MgGeN2 (space group P3m1, no. 156), at 4 GPa by PET-OMat-S (machine-learned potential) => lowest optical phonon at the zone centre (negative if imaginary) 141.1 cm⁻¹
CrMo3N2 (space group C2/m) by PET-OMat-S (machine-learned potential) => lowest optical phonon at the zone centre (negative if imaginary) 82.41 cm⁻¹
Ni3Co3Mn2 (space group Pmm2, no. 25) by PET-OMat-S (machine-learned potential) => lowest optical phonon at the zone centre (negative if imaginary) 136.7 cm⁻¹
HfWTe4, freestanding sheet, biaxially strained in plane by +0.5% by PBE => lowest optical phonon at the zone centre (negative if imaginary) 52.15 cm⁻¹
SnZrN2 (space group Ima2) by PET-OMAD-S (machine-learned potential) => lowest optical phonon at the zone centre (negative if imaginary) 68.11 cm⁻¹
wurtzite AlN, (0001) biaxial strain, ε∥ = +1.5%, ε⊥ = 0 by r2SCAN+D3(BJ) => lowest optical phonon at the zone centre (negative if imaginary) 252.7 cm⁻¹, mean electronic relative permittivity 4.234, long-wavelength refractive index (mean over directions) 2.058, birefringence (extraordinary less ordinary index) 0.041; vs lab value: unstrained AlN (P63mc): electronic permittivity = 4.6, refractive index = 2.15 (infrared)
Co4GeSi3 (space group R3), +0.5% uniaxial strain along [0001] by PBEsol => lowest optical phonon at the zone centre (negative if imaginary) 182.5 cm⁻¹
fluorite-type LaH2 by PET-OMat-S (machine-learned potential) => lowest optical phonon at the zone centre (negative if imaginary) 796.1 cm⁻¹
ordered Ge0.5Si0.5O2 (space group Cmmm, no. 65), +2% [010] uniaxial strain by optB88-vdW => lowest optical phonon at the zone centre (negative if imaginary) 185.7 cm⁻¹
Ti2La2O5Te (space group P4/mmm, no. 123) by MACE-MPA-0 (machine-learned potential) => lowest optical phonon at the zone centre (negative if imaginary) -134.3 cm⁻¹
NbHfCN (space group P4/mmm, no. 123), biaxial ε∥ = +1%, (001) plane by SevenNet-0 (machine-learned potential) => lowest optical phonon at the zone centre (negative if imaginary) 86.14 cm⁻¹
NbTiC2 (space group P63mc, no. 186) by PET-OMat-S (machine-learned potential) => lowest optical phonon at the zone centre (negative if imaginary) 111.3 cm⁻¹
Cd2PI (space group P3m1, no. 156), biaxial ε∥ = -0.8%, (0001) plane by rev-vdW-DF2 => lowest optical phonon at the zone centre (negative if imaginary) 29.15 cm⁻¹
Pd2MnBa (space group P4/mmm, no. 123) by SevenNet-l3i5 (machine-learned potential) => lowest optical phonon at the zone centre (negative if imaginary) 52.93 cm⁻¹
BaNaF3 (space group Pm-3m, no. 221) by PET-MAD-S 1.6 (machine-learned potential) => lowest optical phonon at the zone centre (negative if imaginary) 32.80 cm⁻¹
wurtzite GaAs (space group P63mc, no. 186), -0.8% [1-100] uniaxial strain by GFN1-xTB (tight binding) => lowest optical phonon at the zone centre (negative if imaginary) 46.71 cm⁻¹
ordered In0.75Ga0.25P (space group P-4m2, no. 115), biaxial ε∥ = -1.6%, (001) plane by MACE-MPA-0+D3(BJ) (machine-learned potential) => lowest optical phonon at the zone centre (negative if imaginary) 58.44 cm⁻¹
GaAlO3 (space group Pm-3m) by MACE-MPA-0 (machine-learned potential) => lowest optical phonon at the zone centre (negative if imaginary) -192.1 cm⁻¹
Ge5Si (space group Imm2, no. 44), biaxial ε∥ = +1.5%, (001) plane by PBEsol => lowest optical phonon at the zone centre (negative if imaginary) 77.32 cm⁻¹
1T-PtSe2 by rev-vdW-DF2 => lowest optical phonon at the zone centre (negative if imaginary) 163.7 cm⁻¹
CdI2-type SnSe2, +3% [1-100] uniaxial strain by SevenNet-0+D3(BJ) (machine-learned potential) => lowest optical phonon at the zone centre (negative if imaginary) 117.3 cm⁻¹
Zn2CdMgS4 (space group Amm2, no. 38) by SevenNet-l3i5 (machine-learned potential) => lowest optical phonon at the zone centre (negative if imaginary) 31.73 cm⁻¹
Ti3WO8 (space group Cm, no. 8) by MACE-MPA-0 (machine-learned potential) => lowest optical phonon at the zone centre (negative if imaginary) -39.10 cm⁻¹
Ge7Si (space group P3m1), -1.5% uniaxial strain along [11-20] by GFN1-xTB (tight binding) => lowest optical phonon at the zone centre (negative if imaginary) 41.40 cm⁻¹
CuCoTi2 (space group P4/mmm, no. 123) by MACE-MPA-0 (machine-learned potential) => lowest optical phonon at the zone centre (negative if imaginary) 57.82 cm⁻¹
CaAgAs (space group P-62m), +1.6% biaxial strain in the (0001) plane, other dimensions held by PBE => lowest optical phonon at the zone centre (negative if imaginary) 64.00 cm⁻¹
AlTa6GeC4 (space group P-6m2, no. 187) by PET-OMAD-S (machine-learned potential) => lowest optical phonon at the zone centre (negative if imaginary) 49.91 cm⁻¹
InY3N4 (space group R-3m, no. 166) by PBE => lowest optical phonon at the zone centre (negative if imaginary) 80.64 cm⁻¹
YNbO4 (space group P-4m2) by SevenNet-0 (machine-learned potential) => lowest optical phonon at the zone centre (negative if imaginary) -139.9 cm⁻¹
Ti2PbBaO6 (space group P4/mmm, no. 123) by PET-OMAD-S (machine-learned potential) => lowest optical phonon at the zone centre (negative if imaginary) -163.4 cm⁻¹
cubic SrTiO3 (space group Pm-3m), +0.8% uniaxial strain along [111] by PET-OMAD-S (machine-learned potential) => lowest optical phonon at the zone centre (negative if imaginary) -88.51 cm⁻¹
hcp Mg, (11-20) biaxial strain, ε∥ = -2.4%, ε⊥ = 0 by PET-OMAD-S (machine-learned potential) => lowest optical phonon at the zone centre (negative if imaginary) 140.7 cm⁻¹